Simulation summary

At the LAK on r2SCAN geometries level, a Ga atom (bonded to 4 O; 3.57 Å from the defect) at interstitial H (charge -1; as a hydroxyl; nearest metals Ga at 2.4 Å, Zn at 2.5 Å, Ga at 3.1 Å, Ga at 3.6 Å and Zn at 3.6 Å) in low-density amorphous InGaZnO4 (5.24 g/cm³) (remark: such values missed their lab check; a learned potential made the glass; it may ionize in a larger cell; metals trap two of the electrons, and in HSE06 such forms are almost never as stable as charge +1; includes a lasting rearrangement of the glass) shows a gallium-71 quadrupolar coupling C_Q of 18.8 MHz.

According to PBE0-D3(BJ)/SMD//B3LYP-D4, the aqueous cleavage of the B-O bond of BF2-OSi(OH)3 (a cluster model of borosilicate glass) by HF (3 further explicit waters, etchant at 1 mol/L, associative path) (remark: this method missed its lab check) has a reactant-complex free energy at 25 °C, referenced to the free reactants of 13.6 kJ/mol, a ΔGIM relative to the sum of the isolated reactants (adduct intermediate, T = 25 °C) of -47.5 kJ/mol and a relative free energy of the product complex (PC) at 25 °C, with the sum of the isolated reactants set to zero of -38.7 kJ/mol.

According to HSE06 (partly with r2SCAN force constants) + T-matrix and Boltzmann transport, the Ti_C defect in β-CSi (charge +2, Ti relaxed off the site, like an interstitial beside a vacancy, no free-carrier scattering, 1e20 defects/cm³) (remark: the same calculation in r2SCAN missed its lab check on dopants that give free carriers; the defect's scattering is probably a little low; may not be converged in the phonon mesh; from a small supercell, whose images affect the defect strongly) has a LTC at 300 K with the defect modelled solely by changes in interatomic force constants of 214 W/m·K.

According to r2SCAN ΔSCF, an In atom (neighbours O at 2.07, 2.11, 2.11, 2.19 and 2.25 Å; nearest metal In at 3.16 Å; 2.31 Å from the defect) at an O vacancy (charge +2; the missing O was bonded to 3 In; nearest metals In at 2.2 Å, In at 2.3 Å, In at 2.3 Å, In at 3.6 Å and In at 3.6 Å) in amorphous ternary oxide containing indium and gallium in a mole ratio of 3 to 1 (remark: not checked against measurements; a learned potential made the glass; without the cell's charged background, about 0.2 eV higher per unit of positive charge) has an In 3d BE shift vs. mean In BE of the defect-free film of 0.27 eV.